Calculated properties

PW91 run on Pd2CuIn [P3m1, No. 156] finished: computed VBM–CBM gap = 0.00 eV
DFT (PBEsol) run on HfNbC2 [R-3m, No. 166], on the lattice of HfWC2 finished: computed VBM–CBM gap = 0.00 eV
HSEsol run on WSSe, 2D sheet finished: computed VBM–CBM gap = 2.39 eV
DFT (PBE) run on CdZnSnGeO6 [R3, No. 146] finished: computed VBM–CBM gap = 1.48 eV
HSE06@PBE run on In2Ga6Te3Se5 [P3m1, No. 156], +1.2% shear strain between [1-100] and [0001] finished: computed VBM–CBM gap = 1.06 eV
hybrid DFT (HSE06) run on GeSb2S2Te2 [R3m, No. 160], +3% biaxial strain in the (0001) plane, other dimensions held finished: computed VBM–CBM gap = 0.80 eV
DFT (PBEsol) run on geikielite (magnesium titanate), -3% uniaxial strain along [11-20] finished: computed VBM–CBM gap = 3.46 eV [experimental value: unstrained MgTiO3 (R-3): band gap = 3.7 eV (298 K)]
DFT-LDA run on GeBiSb3Te7 [P3m1, No. 156], +1% biaxial strain in the (0001) plane (remark: doubtful: the gap is so narrow that the bands may be crossed or inverted) finished: computed VBM–CBM gap = 0.12 eV
HSE06@PBE run on Mg2PbZn3Te6 [P3m1, No. 156], on the lattice of Mg2HgZn3Te6 finished: computed VBM–CBM gap = 1.59 eV
DFT (PBEsol) run on Sb4P3As [Amm2, No. 38], on the lattice of In4P3As finished: computed VBM–CBM gap = 0.00 eV
GW (G0W0@PBE) run on LiBaP [P-62m, No. 189] finished: computed VBM–CBM gap = 1.42 eV
hybrid DFT (HSE06) run on SnSi3O8 [Immm, No. 71] finished: computed VBM–CBM gap = 5.71 eV
DFT (PBE) run on MgZnHfSe4 [C2/m, No. 12] finished: computed VBM–CBM gap = 1.02 eV
rev-vdW-DF2 run on W3MoSe4Te4 [P3m1] finished: computed VBM–CBM gap = 0.22 eV
DFT (r2SCAN) run on CrTaSe4 [P-6m2, No. 187] (remark: doubtful) finished: computed VBM–CBM gap = 0.00 eV
DFT (PBE) run on LiGa2As2 [Cmmm, No. 65] finished: computed VBM–CBM gap = 0.00 eV